{"formula": "Na2TeO3", "sg": "P321", "xc": "DD-r²SCANH", "calculated band gap [eV]": 5.91}